Simulation summary

Compound  Symmetry  Functional  net magnetization [μB per atom]
CsCuAu2S2  C2/m  r²SCAN+rVV10  0.00